Computed values

- Cl6Na2Ru in No. 14: DFT-r2SCAN formation energy -1.36 eV per atom